First-principles data

PBEsol run on Nb (#229), 1/2⟨111⟩ screw dislocation with an B interstitial, 1/2⟨111⟩ dislocation, line along ⟨111⟩, one defect every 8.5 Å along the dislocation finished: shortest bond length of B at the dislocation core = 2.18 angstrom, Löwdin atomic charge of B at the dislocation core = -0.79 e, distance from the dislocation core center to the most stable site = 1.2 angstrom, excess Voronoi cell volume at its preferred segregation site in the solute-free core = 2.1 %